| formula | symmetry | functional | shear modulus [GPa] | Young's modulus [GPa] |
|---|---|---|---|---|
| trigonal IrNaSe2 | No. 164 | r2SCAN+rVV10 | 39 | 98 |
| hexagonal TaZr7N8 | No. 187 | r2SCAN meta-GGA | 168 | 417 |